At the optB88-vdW//rev-vdW-DF2 level, the reaction Ru(acac)3* → Ru(CH3C(O)CHC(CH2)O)(acac)2* + H* on Ru(0001) precovered with 12.6 Si per nm² (1.59 nm² cell, acac: acetylacetonate) (remark: the same calculation in rev-vdW-DF2 missed its lab check on clean surfaces' barriers; the layer has a lower arrangement that the search missed; the barrier may be far too high, as the path may not begin at the reactant's lowest pose; the surface itself rearranges; the layer rearranges into a lower form than its reference; the search may have missed a lower arrangement of the layer; only an estimate, as no saddle converged) shows a transition-state energy relative to the gas-phase reactant of -0.62 eV.
At the r2SCAN+rVV10//rev-vdW-DF2 level, the elementary step CH3CH2OH* → CH2CH2OH* + H* on Br-covered Mo(110) with 5.3 preadsorbed Br atoms per nm² (1.12 nm² surface supercell) (remark: the same calculation in rev-vdW-DF2 missed its lab check on clean surfaces' barriers; any barrier to entering the layer is left out) shows a transition-state energy relative to the gas-phase reactant of 0.12 eV.